DFT results

1. zinc-blende gallium phosphide, point defect As_i: r2SCAN meta-GGA (remark: the guest may have taken a host atom's site) minimum As–P interatomic distance in charge state +2 2.44 Å, minimum As–P interatomic distance in charge state +1 2.41 Å